Computed values

- H-decorated Au_Si near the (001) Si–SiO₂ interface, 3.6 Å from interface 1 on the Si side: TASK (remark: one site in one model; one charge is only metastable; not checked against measurements) +1/0 trap level above the silicon valence band edge -0.34 eV, -1/-2 trap level above the silicon valence band edge 1.24 eV